According to r2SCAN+rVV10, Y2BiO [P4/nmm] has a density of 7.57 g/cm³, an energy above competing phases of 37 meV/atom, a cohesive energy of 5.70 eV/atom and a states at Fermi level of 0.40 per eV per atom. At the r2SCAN+rVV10 level, NiTaCs2Se4 [#15] shows a density of 5.22 g/cm³, an energy above competing phases of 9 meV/atom and a cohesive energy of 4.32 eV/atom.